DFT results

compound  symmetry  theory  n(Sc 3d) per atom summed over filled states  DOS-weighted average of E − EF over occupied Sc 3d states [eV]  n(Al 3p) per atom summed over filled states  DOS-weighted average of E − EF over occupied Al 3p states [eV]  n(O 2p) per atom summed over filled states  DOS-weighted average of E − EF over occupied O 2p states [eV]
Sc6Al2ON  Fm-3m  r2SCAN  1.8  -2.19  2.8  -2.13  5.0  -7.07